Simulation summary

With PBE0, we obtain for the point defect Cr_Ni (site 3 of 3) in Rb4Pd3Ni3S8 [#5] (1/6 substitution) a computed width of the largest electronic gap close to EF of 2.579 eV, a computed ε(lowest unoccupied) − ε(highest occupied) of 2.579 eV, a net spin magnetization integrated over the cell of 4 μ_B and a highest spin moment of any atom of 3.306 μ_B. Calculations on In substituting for Si (site 3 of 15) in GeSi15 [Cm] (1 in 45) with GFN1-xTB (tight binding) yield a computed width of the largest electronic gap close to EF of 0.362 eV and a computed ε(lowest unoccupied) − ε(highest occupied) of 0.000 eV. Calculations on the point defect Hf_Ti⁰ in hafnium titanate [#7] (24 atoms/cell) with HSE06 yield a computed width of the largest electronic gap close to EF of 4.906 eV and a computed ε(lowest unoccupied) − ε(highest occupied) of 4.906 eV. When HfTiO4 (orthorhombic, Pbcn) is measured, the optical gap is 3.42 eV (film, annealed, indirect allowed transition, XPS Hf:Ti 0.38:0.62, optical absorption). With PBE, we obtain for the point defect Vac_Li⁰ in lithium tantalate [#63] (30 atoms/cell) a computed width of the largest electronic gap close to EF of 3.703 eV and a computed ε(lowest unoccupied) − ε(highest occupied) of 0.000 eV. In experiments on undoped LiTaO3 (R3c), the band gap is 4.7 eV.